First-principles data

| crystal | space group | case | functional | remark | result |
|---|---|---|---|---|---|
| Ca1 O8 P2 Sr2 | R-3m, #166 | Sn incorporated on the P sublattice, substituted fraction x = 1/8 | r²SCAN | - | total spin moment per cell 1 Bohr magnetons; largest local magnetic moment (spin contribution) 0.382 Bohr magnetons |
| M-type LuTaO4 | - | H incorporated on the O sublattice (3-fold site), 6.25% H doping | r²SCAN | - | total spin moment per cell 1 Bohr magnetons; largest local magnetic moment (spin contribution) 0.635 Bohr magnetons |
| Br5 Cs2 Tl3 | C2/m, #12 | Se incorporated on the Br sublattice (next to 2 Tl), substituted fraction x = 1/15 | MS1 | - | total spin moment per cell 0.999 Bohr magnetons; largest local magnetic moment (spin contribution) 0.319 Bohr magnetons |
| trirutile MgTa2O6 | - | Mo incorporated on the Mg sublattice, substituted fraction x = 1/4 | r²SCAN | - | total spin moment per cell 2 Bohr magnetons |
| As1 Ca1 N1 | P2_1/m, #11 | neutral missing As atom, periodic cell with 48 atoms | r²SCAN | doubtful: the moment doesn't fit the electron count, so bands are partly filled on this k-mesh | total spin moment per cell 1.167 Bohr magnetons; largest local magnetic moment (spin contribution) 0.508 Bohr magnetons |
| Au1 Ba2 Cl1 O2 | R-3m, #166 | neutral missing Au atom, periodic cell with 42 atoms | GGA-PBEsol | - | total spin moment per cell 0.986 Bohr magnetons; largest local magnetic moment (spin contribution) 0.060 Bohr magnetons |
| ordered TiMoS3.5Te0.5 | P3m1, #156 | Bi incorporated on the Ti sublattice (3-fold site), substituted fraction x = 1/8 | OFR2 | doubtful | total spin moment per cell 1.176 Bohr magnetons |
| LiH3N3C3O3Cl | R3m | Se substituting for Cl, 1 in 4 | optB88-vdW | - | total spin moment per cell 1 Bohr magnetons; largest local magnetic moment (spin contribution) 0.500 Bohr magnetons |
| Au1 Cd1 Cs1 Se2 | C2/m, #12 | neutral missing Au atom, periodic cell with 30 atoms | GGA-PBEsol | doubtful | total spin moment per cell 0.360 Bohr magnetons; largest local magnetic moment (spin contribution) 0.083 Bohr magnetons |
| Ba1 Cu3 O4 | Cmmm, #65 | Se incorporated on the Cu sublattice (site 2 of 2), substituted fraction x = 1/12 | vdW-DF-cx | - | total spin moment per cell 0.910 Bohr magnetons; largest local magnetic moment (spin contribution) 0.372 Bohr magnetons |
| Fr1 Hg1 Li1 S2 | I-4m2, #119 | In incorporated on the Hg sublattice, 11.1% In doping | r²SCAN | doubtful | total spin moment per cell 0.496 Bohr magnetons; largest local magnetic moment (spin contribution) 0.027 Bohr magnetons |
| Ruddlesden–Popper Sr3Ti2O7 | I4/mmm | Sb substituting for Ti, 1 in 8 | AM05 | doubtful | total spin moment per cell 0.001 Bohr magnetons; largest local magnetic moment (spin contribution) 0.001 Bohr magnetons |
| MnN | I4/mmm | Li substituting for Mn, 1 in 16 | HSE | - | total spin moment per cell 4.776 Bohr magnetons; largest local magnetic moment (spin contribution) 3.699 Bohr magnetons |
| Co1 Sc3 Zn2 | P4/mmm, #123 | neutral missing Sc atom (next to 4 Co, 6 Sc and 4 Zn), periodic cell with 24 atoms | r²SCAN | doubtful | total spin moment per cell 1.485 Bohr magnetons |
| Ba1 Ni1 O3 | P6_3mc, #186 | Re incorporated on the Ni sublattice, substituted fraction x = 1/6 | r²SCAN | - | total spin moment per cell 2.999 Bohr magnetons; largest local magnetic moment (spin contribution) 1.272 Bohr magnetons |
| La2 Na1 Nb1 O6 | R3, #146 | neutral Na-on-La antisite (site 1 of 2), periodic cell with 30 atoms | r²SCAN | - | total spin moment per cell 2 Bohr magnetons; largest local magnetic moment (spin contribution) 0.673 Bohr magnetons |